With DD-r2SCAN, we obtain for the point defect Pb_Hf in monoclinic hafnium oxide [#14] (in its lowest form at each charge) (remark: the supercell may bias an open shell's anisotropy; not checked against measurements) a ∂E^f/∂ε_biax, (001) plane, tensile ε > 0, q = +1, E_F = VBM of -69 meV/% and a dE^f/dε under [100] uniaxial tension, charge state +1, E_F = E_V of -5 meV/%.
With PBEsol + defect scattering theory, we obtain for the point defect Si_Mo in molybdenum (Mo) [#229] a dρ_0/dc (c → 0) of 5.59 μΩ cm per at.%.
Calculations on a vacuum-separated Hf0.5Zr0.5O2 (001) slab containing 3 cation layers and constructed from the monoclinic structure (space group P21/c) (Hf and Zr in alternate planes, bare) with r2SCAN+rVV10 (remark: not checked against measurements; it may have no barrier to the lower form; only metastable) yield a mean cation Bader charge Q_B in cation layer 1 from the higher-vacuum-level side of 2.59 e, a mean cation Bader charge Q_B in cation layer 2 from the higher-vacuum-level side of 2.66 e and a mean cation Bader charge Q_B in cation layer 3 from the higher-vacuum-level side of 2.58 e.
With RPBE, we obtain for diffusion of the Al vacancy along the coincidence interface of RuAl(110) with Ta-terminated WC-type TaN(0001) (matched at 6:10 surface cells, rotated by 24.7°, TaN strained by 1.6% and -0.5%) (remark: the same calculation in r2SCAN missed its lab check; an idealized interface; not relaxed in its magnetic state) a point-defect segregation energy from bulk RuAl (negative if exothermic) of -1.07 eV.
With RPBE//rev-vdW-DF2, we obtain for the reaction 34 TiAl(s) + Ti(C6H6)2(g) → 17 TiAl2(s) + 6 TiH2(s) + 12 TiC(s) (remark: this method missed its lab check, putting depositions too far uphill) a ΔE_elec of reaction of -19.79 eV, a reaction free energy ΔG(T = 200 °C, p_i = 1 bar for each gas) of -18.62 eV, a reaction free energy ΔG(T = 300 °C, p_i = 1 bar for each gas) of -18.14 eV and a reaction free energy ΔG(T = 400 °C, p_i = 1 bar for each gas) of -17.68 eV.
With LAK on r2SCAN geometries, we obtain for SnO2 (P42/mnm) with Mo on 3.12% of the Sn sites (8.6×10²⁰ cm⁻³) (periodic array of neutral dopants, at the undoped r2SCAN lattice, no spin-orbit coupling) (remark: not checked against measurements) a ΔE_V on doping (host-core aligned) of 0.003 eV, a Bloch character retained by the valence band edge of 100 %, an atom-projected weight of Mo at the valence band edge E_V of 0.0 %, a VBM exchange splitting ΔE_ex (minority − majority) of 0.005 eV, a CBM shift upon doping, with host-core alignment of 0.106 eV and a Bloch spectral weight of the CB edge of 97 %.
Calculations on the surface reaction CH3CH2CH2_ads → CH3CHCH2_ads + H_ads on CoAl(110), Al/Co termination with optB88-vdW//rev-vdW-DF2 (remark: not checked against measurements) yield a Δ_rE for separately adsorbed species of -0.67 eV.
Calculations on an O atom (bonded to 3 Ga; 2.72 Å from the defect) at an O vacancy holding one H (charge +1; as H on metal; the missing O was bonded to 2 Ga and 2 Zn; nearest metals Ga at 1.8 Å, Zn at 2.1 Å, Ga at 2.4 Å, Zn at 2.6 Å and Ga at 3.4 Å) in a-GaZnO (Ga:Zn = 2:1) with DFT (r2SCAN) (remark: not checked against measurements; a learned potential made the glass; without the cell's charged background, about 0.2 eV higher per unit of positive charge; with the core hole its sign may differ) yield an initial-state oxygen 1s core-electron binding energy minus its mean value in the film without defects of 0.44 eV and an initial-state O 1s core-level binding energy shift relative to the same atom in the defect-free structure of 0.00 eV.